DFT results

| compound | space group | functional | result |
|---|---|---|---|
| Rb2CoNpO6 | I4/mmm | r²SCAN+U | modulus of the Co atomic spin moment with SO coupling 1.76 μ_B |
| MnPt9Ge2 | P4/mmm, No. 123 | DFT-r2SCAN | modulus of the Mn atomic spin moment with SO coupling 4.18 μ_B |